Relaxed structures from a DFT study of Cd on Al's site at the Sb core of the 90° Shockley partial in AlSb (F-43m)

They can include metastable forms and reference structures, such as a clean host or a free molecule. Learned potentials proposed many of the starting structures, and made any amorphous part.

The defect in the dipole's cell (Al287CdSb288, charge -3), relaxed in r2SCAN:
576
Lattice="21.3824 -21.4636 0.0156 23.9224 21.4636 -0.0279 0 0 17.4789" pbc="T T T"
Sb 22.265 -18.341 0.038
Al 24.757 -17.438 0.032
Sb 24.642 -14.76 0.02
Sb 17.068 -14.75 0.032
Al 19.589 -13.857 0.024
Al 27.127 -13.82 0.009
Sb 11.945 -11.158 0.01
Sb 19.559 -11.172 0.017
Sb 27.09 -11.158 0.004
Al 22.083 -10.284 0.011
Sb 22.113 -7.605 0.011
Al 32.125 -6.753 0.011
Al 9.364 -6.669 0.022
Al 17.083 -6.689 0.005
Al 24.635 -6.706 0.003
Sb 32.165 -4.093 -0.004
Sb 9.269 -3.99 0.026
Sb 24.751 -4.031 0.003
Al 4.17 -3.132 0.031
Al 19.779 -3.124 0
Sb 20.157 -0.463 -0.007
Sb 41.659 -0.479 -0.011
Sb 23.034 3.124 -0.007
Sb 15.643 3.261 -0.006
Al 33.263 3.878 0.045
Al 41.121 4.025 -0.014
Al 18.133 4.089 0.002
Sb 33.338 6.607 0.013
Sb 18.206 6.746 0.001
Sb 25.7 6.7 -0.005
Al 20.709 7.624 -0.001
Al 28.246 7.574 -0.004
Al 35.875 7.592 0.014
Sb 20.722 10.292 0.004
Sb 28.272 10.262 -0.001
Al 15.716 11.137 0.012
Al 23.232 11.182 0
Al 30.809 11.15 0.003
Sb 15.681 13.792 0.04
Sb 30.77 13.843 -0.003
Sb 23.182 13.857 0.002
Al 18.172 14.696 -0.006
Al 25.696 14.748 0.001
Sb 25.577 17.425 0.002
Al 20.537 18.312 -0.004
Al 34.683 -3.28 0.148
Sb 3.801 -0.462 0.124
Al 8.66 0.428 0.073
Al 1.256 0.451 0.077
Al 15.093 0.675 0.32
Sb 35.19 -0.671 0.593
Al 12.732 0.663 1.408
Sb 13.315 -3.89 2.025
Sb 37.81 -0.621 1.966
Al 13.254 -6.597 2.122
Sb 31.202 -0.526 2.073
Al 26.398 0.463 2.141
Sb 11.948 3.173 2.062
Al 7.077 4.074 2.148
Al 9.48 7.631 2.121
Sb 18.485 -18.326 2.214
Al 20.993 -17.432 2.216
Sb 20.87 -14.755 2.204
Sb 28.372 -14.729 2.175
Al 15.727 -13.87 2.205
Al 23.38 -13.863 2.199
Sb 15.756 -11.166 2.195
Sb 23.337 -11.187 2.193
Sb 30.828 -11.184 2.165
Al 33.347 -10.361 2.175
Al 18.288 -10.27 2.202
Al 25.844 -10.284 2.191
Al 10.695 -10.234 2.212
Sb 33.33 -7.721 2.175
Sb 18.324 -7.582 2.206
Sb 25.864 -7.614 2.186
Sb 10.7 -7.517 2.203
Al 20.865 -6.7 2.197
Al 28.377 -6.73 2.174
Sb 28.458 -4.06 2.168
Sb 5.491 -4.011 2.22
Sb 20.989 -4.021 2.203
Al 38.226 -3.254 2.185
Al 30.971 -3.196 2.172
Al 15.96 -3.065 2.163
Al 23.531 -3.116 2.186
Sb 23.85 -0.448 2.188
Al 19.041 0.447 2.217
Al 42.76 0.468 2.206
Sb 4.622 3.11 2.196
Sb 19.304 3.122 2.187
Sb 26.82 3.122 2.177
Cd 37.129 3.856 2.179
Al 21.818 4.027 2.188
Al 29.41 3.976 2.177
Al 14.393 4.15 2.15
Sb 21.933 6.706 2.187
Sb 29.511 6.671 2.185
Sb 37.125 6.693 2.181
Sb 14.46 6.789 2.181
Al 32.076 7.536 2.206
Al 16.969 7.619 2.188
Al 24.456 7.601 2.186
Sb 16.97 10.275 2.198
Sb 24.486 10.283 2.188
Sb 32.095 10.253 2.191
Al 19.466 11.174 2.192
Al 27.014 11.173 2.188
Sb 19.413 13.841 2.198
Sb 26.978 13.858 2.188
Al 21.909 14.742 2.189
Al 29.505 14.767 2.19
Sb 21.783 17.411 2.19
Al 24.273 18.325 2.184
Sb 23.914 20.997 2.204
Al 35.822 -6.854 2.271
Al 8.014 -3.046 2.253
Sb 16.545 -0.446 2.255
Al 5.114 0.454 2.278
Sb 34.407 2.965 2.276
Sb 35.778 -4.214 2.358
Sb 7.713 -0.372 2.427
Al 33.659 0.42 2.483
Sb 12.773 -0.404 3.94
Sb 14.498 -7.515 4.346
Sb 32.06 -4.276 4.336
Al 12.159 -3 4.27
Sb 27.551 -0.465 4.343
Sb 41.446 -0.47 4.333
Al 30.074 0.415 4.271
Sb 15.56 3.114 4.315
Al 10.747 4.116 4.272
Sb 10.727 6.769 4.293
Sb 22.268 -18.341 4.394
Al 24.762 -17.439 4.393
Sb 17.058 -14.769 4.375
Sb 24.632 -14.768 4.382
Al 19.581 -13.871 4.384
Al 27.129 -13.872 4.374
Sb 11.948 -11.162 4.404
Sb 19.559 -11.186 4.379
Sb 27.072 -11.207 4.371
Al 22.081 -10.294 4.377
Al 29.575 -10.334 4.354
Al 14.48 -10.228 4.368
Sb 29.558 -7.685 4.359
Sb 22.115 -7.615 4.373
Al 32.079 -6.903 4.357
Al 17.06 -6.655 4.389
Al 24.634 -6.71 4.368
Al 9.448 -6.546 4.395
Sb 39.432 -4.069 4.418
Sb 17.155 -3.966 4.4
Sb 24.751 -4.036 4.364
Sb 9.478 -3.813 4.401
Al 4.139 -3.142 4.392
Al 19.744 -3.105 4.387
Al 27.273 -3.136 4.352
Sb 3.772 -0.47 4.391
Al 15.273 0.427 4.415
Al 38.835 0.439 4.353
Al 1.24 0.451 4.384
Al 22.678 0.458 4.411
Sb 23.043 3.125 4.377
Sb 30.626 3.061 4.403
Sb 38.611 3.079 4.425
Sb 8.254 3.251 4.364
Al 18.063 4.012 4.364
Al 25.59 4.025 4.374
Al 41.103 4.003 4.379
Sb 33.332 6.623 4.417
Sb 18.175 6.687 4.37
Sb 25.713 6.708 4.372
Al 13.222 7.637 4.361
Al 20.681 7.591 4.372
Al 28.261 7.588 4.375
Al 35.88 7.587 4.358
Sb 13.21 10.279 4.362
Sb 20.706 10.267 4.375
Sb 28.299 10.285 4.372
Al 15.723 11.123 4.392
Al 23.217 11.168 4.373
Al 30.84 11.198 4.376
Sb 15.691 13.768 4.43
Sb 23.169 13.844 4.374
Sb 30.839 13.911 4.369
Al 18.158 14.726 4.388
Al 25.68 14.738 4.369
Sb 25.554 17.414 4.367
Al 20.513 18.336 4.368
Al 34.485 -3.309 4.524
Sb 20.125 -0.443 4.465
Al 33.247 3.904 4.452
Al 8.832 0.661 4.708
Sb 33.946 -0.695 4.933
Al 11.19 0.654 5.791
Sb 31.351 -0.708 6.315
Sb 11.922 3.167 6.44
Sb 15.766 -11.156 6.548
Sb 30.826 -11.196 6.537
Al 28.358 -6.766 6.547
Sb 28.413 -4.105 6.542
Sb 13.305 -3.886 6.545
Al 30.936 -3.337 6.524
Al 42.743 0.458 6.514
Al 14.413 4.043 6.513
Sb 14.442 6.71 6.533
Sb 37.19 6.694 6.546
Al 9.483 7.614 6.494
Al 29.491 14.745 6.547
Al 24.277 18.335 6.549
Sb 23.934 21.01 6.539
Sb 18.506 -18.328 6.579
Al 21.01 -17.437 6.583
Sb 20.867 -14.759 6.569
Sb 28.365 -14.728 6.574
Al 15.794 -13.852 6.561
Al 23.378 -13.871 6.568
Sb 23.329 -11.195 6.564
Al 18.302 -10.273 6.561
Al 25.835 -10.298 6.553
Al 33.339 -10.347 6.561
Al 10.692 -10.226 6.582
Sb 33.315 -7.709 6.564
Sb 18.339 -7.59 6.556
Sb 25.846 -7.631 6.554
Sb 10.699 -7.514 6.581
Al 35.805 -6.822 6.617
Al 20.878 -6.705 6.559
Al 13.251 -6.594 6.551
Sb 5.465 -4.041 6.565
Sb 21.009 -4.03 6.554
Al 38.156 -3.164 6.597
Al 7.976 -3.069 6.566
Al 23.553 -3.122 6.557
Al 15.916 -3.032 6.608
Sb 23.918 -0.459 6.572
Sb 37.77 -0.502 6.603
Al 4.894 0.442 6.613
Al 18.82 0.456 6.635
Al 26.45 0.461 6.566
Sb 4.609 3.119 6.567
Sb 19.271 3.114 6.559
Sb 26.824 3.125 6.571
Sb 34.75 3.084 6.606
Al 21.798 4.015 6.557
Al 29.406 3.982 6.59
Al 37.307 3.995 6.572
Al 7.076 4.078 6.575
Sb 21.924 6.695 6.556
Sb 29.514 6.676 6.57
Al 16.947 7.586 6.555
Al 24.448 7.593 6.556
Al 32.075 7.553 6.593
Sb 16.964 10.246 6.572
Sb 24.481 10.274 6.555
Sb 32.093 10.266 6.571
Al 19.458 11.165 6.559
Al 27.008 11.162 6.555
Sb 19.413 13.836 6.567
Sb 26.966 13.844 6.551
Al 21.906 14.753 6.556
Sb 21.782 17.429 6.553
Sb 35.737 -4.176 6.678
Sb 7.382 -0.448 6.661
Sb 16.21 -0.361 6.778
Al 35.249 0.453 6.918
Sb 11.152 -0.432 8.303
Al 11.787 -3.031 8.633
Al 10.757 4.105 8.635
Al 27.118 -13.836 8.746
Sb 27.071 -11.18 8.742
Al 14.499 -10.261 8.739
Al 29.581 -10.32 8.723
Sb 29.57 -7.67 8.733
Sb 14.534 -7.565 8.712
Al 32.083 -6.849 8.748
Al 17.088 -6.688 8.744
Al 24.643 -6.703 8.745
Sb 32.096 -4.22 8.737
Sb 17.218 -4.011 8.74
Sb 24.77 -4.025 8.744
Al 19.785 -3.123 8.746
Al 27.301 -3.118 8.736
Sb 20.163 -0.462 8.744
Sb 27.765 -0.465 8.68
Sb 41.589 -0.45 8.731
Al 30.407 0.359 8.681
Al 22.698 0.454 8.742
Al 39.052 0.473 8.723
Sb 30.765 3.042 8.725
Sb 8.316 3.118 8.728
Sb 23.032 3.122 8.745
Sb 15.638 3.264 8.735
Al 41.134 4.043 8.732
Al 18.128 4.089 8.744
Sb 18.204 6.745 8.745
Sb 25.7 6.701 8.745
Sb 10.718 6.757 8.679
Al 13.223 7.609 8.716
Al 20.706 7.625 8.739
Al 35.895 7.573 8.739
Sb 13.211 10.258 8.725
Sb 20.722 10.293 8.742
Sb 28.272 10.262 8.746
Al 23.229 11.188 8.738
Sb 30.77 13.846 8.742
Sb 23.181 13.863 8.737
Al 18.153 14.731 8.746
Al 25.694 14.754 8.735
Sb 25.577 17.43 8.73
Al 20.513 18.338 8.735
Sb 22.266 -18.344 8.77
Al 24.757 -17.443 8.767
Sb 24.633 -14.769 8.755
Sb 17.086 -14.735 8.754
Al 19.609 -13.849 8.757
Sb 11.96 -11.173 8.763
Sb 19.565 -11.165 8.754
Al 22.089 -10.279 8.75
Sb 22.119 -7.6 8.75
Al 9.365 -6.668 8.767
Sb 39.428 -4.064 8.765
Sb 9.27 -3.989 8.768
Al 4.169 -3.128 8.762
Sb 3.791 -0.46 8.844
Al 1.24 0.447 8.776
Al 8.662 0.429 8.809
Sb 38.614 3.136 8.763
Al 33.405 3.867 8.803
Al 25.579 4.021 8.753
Sb 33.363 6.598 8.773
Al 28.248 7.574 8.752
Al 15.715 11.133 8.752
Al 30.808 11.154 8.756
Sb 15.678 13.787 8.778
Al 34.54 -3.238 8.864
Sb 34.139 -0.625 9.092
Al 15.088 0.678 9.062
Al 12.727 0.666 10.149
Sb 13.314 -3.892 10.765
Sb 11.944 3.176 10.803
Sb 18.499 -18.317 10.949
Sb 20.878 -14.749 10.943
Sb 28.372 -14.726 10.915
Al 23.387 -13.862 10.939
Al 15.808 -13.843 10.947
Sb 23.338 -11.187 10.934
Sb 30.83 -11.178 10.908
Sb 15.772 -11.148 10.936
Al 18.306 -10.259 10.943
Al 25.845 -10.288 10.933
Al 33.348 -10.344 10.927
Sb 33.326 -7.702 10.935
Sb 18.335 -7.573 10.947
Sb 25.862 -7.62 10.929
Sb 10.702 -7.524 10.945
Al 20.878 -6.693 10.938
Al 28.374 -6.744 10.921
Al 13.255 -6.599 10.863
Sb 28.457 -4.08 10.92
Sb 21.009 -4.014 10.944
Al 30.974 -3.235 10.92
Al 15.959 -3.067 10.903
Al 23.557 -3.11 10.93
Sb 31.46 -0.619 10.9
Sb 37.923 -0.481 10.928
Sb 23.925 -0.446 10.924
Al 26.507 0.442 10.877
Al 42.804 0.477 10.912
Sb 4.625 3.113 10.931
Sb 19.295 3.122 10.929
Sb 26.867 3.112 10.914
Al 29.474 3.945 10.921
Al 21.806 4.03 10.929
Al 37.304 4.015 10.945
Al 7.081 4.076 10.887
Al 14.389 4.155 10.891
Sb 29.531 6.649 10.922
Sb 21.929 6.707 10.925
Sb 37.203 6.706 10.929
Sb 14.456 6.795 10.923
Al 9.481 7.636 10.864
Al 16.966 7.622 10.929
Al 24.45 7.608 10.925
Sb 32.101 10.242 10.937
Sb 16.969 10.278 10.938
Sb 24.483 10.288 10.924
Al 19.465 11.176 10.926
Al 27.009 11.182 10.925
Sb 19.417 13.842 10.924
Sb 26.976 13.866 10.924
Al 21.91 14.751 10.921
Al 29.502 14.774 10.928
Sb 21.788 17.423 10.913
Al 24.28 18.327 10.912
Sb 23.943 21 10.919
Al 21.008 -17.426 10.951
Al 10.699 -10.243 10.955
Al 35.813 -6.802 10.979
Sb 35.76 -4.156 11.025
Sb 5.489 -4.004 10.955
Al 38.191 -3.155 10.955
Al 8.012 -3.041 10.99
Sb 16.54 -0.448 10.995
Al 19.033 0.447 10.958
Al 5.109 0.456 11.003
Sb 34.79 3.028 10.993
Al 32.095 7.521 10.96
Sb 7.709 -0.368 11.16
Al 35.388 0.38 11.154
Sb 12.767 -0.404 12.679
Al 12.155 -3 13.008
Al 10.745 4.121 13.015
Sb 10.728 6.776 13.036
Sb 22.278 -18.336 13.13
Al 24.771 -17.435 13.131
Sb 24.638 -14.762 13.124
Sb 17.094 -14.739 13.134
Al 19.615 -13.852 13.132
Al 27.135 -13.863 13.115
Sb 11.961 -11.186 13.136
Sb 19.572 -11.171 13.123
Sb 27.082 -11.196 13.113
Al 22.095 -10.282 13.12
Al 29.585 -10.314 13.098
Al 14.487 -10.231 13.114
Sb 29.578 -7.663 13.108
Sb 22.128 -7.605 13.117
Sb 14.5 -7.517 13.085
Al 32.091 -6.836 13.12
Al 17.063 -6.656 13.129
Al 24.648 -6.7 13.114
Al 9.445 -6.542 13.13
Sb 32.096 -4.208 13.119
Sb 39.462 -4.07 13.118
Sb 17.157 -3.967 13.137
Sb 24.779 -4.026 13.109
Sb 9.473 -3.81 13.138
Al 4.141 -3.139 13.129
Al 19.748 -3.104 13.121
Al 27.309 -3.126 13.11
Sb 3.784 -0.466 13.125
Sb 27.693 -0.469 13.071
Sb 41.65 -0.445 13.116
Al 30.278 0.364 13.112
Al 1.258 0.456 13.113
Al 22.694 0.455 13.124
Al 39.123 0.482 13.075
Sb 30.739 3.035 13.112
Sb 15.555 3.113 13.054
Sb 23.046 3.124 13.104
Sb 38.624 3.136 13.113
Sb 8.252 3.256 13.106
Al 18.056 4.014 13.104
Al 25.594 4.021 13.089
Al 41.143 4.042 13.116
Sb 33.367 6.559 13.144
Sb 18.172 6.689 13.11
Sb 25.714 6.707 13.1
Al 13.222 7.648 13.105
Al 20.679 7.591 13.108
Al 28.261 7.591 13.095
Al 35.893 7.557 13.127
Sb 13.212 10.292 13.11
Sb 20.707 10.265 13.107
Sb 28.297 10.288 13.101
Al 15.721 11.149 13.123
Al 23.215 11.171 13.108
Al 30.837 11.201 13.11
Sb 15.69 13.8 13.141
Sb 23.17 13.846 13.105
Sb 30.836 13.914 13.105
Al 18.17 14.728 13.111
Al 25.681 14.742 13.106
Sb 25.557 17.417 13.101
Al 20.543 18.34 13.105
Al 34.546 -3.242 13.21
Sb 20.136 -0.443 13.192
Al 15.267 0.427 13.153
Al 33.4 3.812 13.181
Sb 34.256 -0.61 13.356
Al 8.824 0.664 13.447
Al 11.184 0.653 14.53
Sb 31.532 -0.575 15.228
Sb 37.957 -0.508 15.223
Al 26.456 0.457 15.242
Sb 11.921 3.165 15.179
Al 9.486 7.625 15.236
Sb 18.526 -18.321 15.321
Al 21.024 -17.427 15.318
Sb 20.879 -14.749 15.321
Sb 28.369 -14.721 15.316
Al 15.793 -13.856 15.318
Al 23.389 -13.861 15.313
Sb 15.765 -11.159 15.295
Sb 23.341 -11.184 15.307
Sb 30.834 -11.182 15.28
Al 18.301 -10.274 15.305
Al 25.848 -10.282 15.295
Al 33.342 -10.321 15.308
Al 10.69 -10.226 15.307
Sb 33.33 -7.678 15.313
Sb 18.338 -7.591 15.296
Sb 25.867 -7.614 15.299
Sb 10.697 -7.515 15.31
Al 35.826 -6.805 15.345
Al 20.877 -6.705 15.298
Al 28.38 -6.732 15.293
Al 13.249 -6.595 15.289
Sb 28.471 -4.072 15.299
Sb 5.461 -4.039 15.305
Sb 21.008 -4.029 15.29
Sb 13.303 -3.886 15.282
Al 30.969 -3.157 15.277
Al 38.216 -3.175 15.295
Al 7.972 -3.068 15.306
Al 23.552 -3.121 15.288
Al 15.915 -3.033 15.343
Sb 23.92 -0.459 15.286
Al 42.862 0.476 15.297
Sb 4.609 3.122 15.311
Sb 19.273 3.114 15.293
Sb 26.833 3.123 15.272
Al 14.413 4.04 15.252
Al 21.8 4.015 15.284
Al 29.414 3.993 15.252
Al 37.314 3.973 15.322
Al 7.076 4.082 15.318
Sb 14.444 6.707 15.27
Sb 21.924 6.696 15.29
Sb 29.513 6.684 15.282
Sb 37.192 6.677 15.314
Al 32.08 7.539 15.303
Al 16.945 7.595 15.293
Al 24.449 7.592 15.285
Sb 16.961 10.259 15.304
Sb 24.48 10.274 15.29
Sb 32.095 10.256 15.292
Al 19.463 11.156 15.292
Al 27.007 11.162 15.288
Sb 19.424 13.821 15.288
Sb 26.964 13.845 15.288
Al 21.915 14.744 15.293
Al 29.488 14.747 15.285
Sb 21.802 17.416 15.288
Al 24.293 18.33 15.294
Sb 24.017 21.011 15.302
Sb 35.783 -4.161 15.374
Sb 7.377 -0.447 15.403
Al 4.888 0.444 15.359
Al 18.821 0.456 15.361
Sb 34.764 3.018 15.412
Sb 16.212 -0.362 15.511
Al 35.427 0.384 15.53
Sb 11.15 -0.432 17.043
Al 30.182 0.415 17.299
Al 11.787 -3.03 17.371
Sb 27.619 -0.459 17.436
Al 39.146 0.435 17.375
Sb 30.641 3.074 17.437
Sb 38.657 3.055 17.437
Al 10.757 4.103 17.375
Sb 10.72 6.755 17.417
Al 14.489 -10.262 17.482
Al 29.601 -10.284 17.464
Sb 14.53 -7.565 17.45
Sb 29.614 -7.623 17.475
Sb 39.459 -4.112 17.47
Sb 17.213 -4.012 17.476
Al 27.275 -3.122 17.462
Al 22.688 0.458 17.455
Sb 8.315 3.118 17.47
Al 25.582 4.02 17.462
Al 13.226 7.604 17.453
Sb 13.216 10.252 17.458
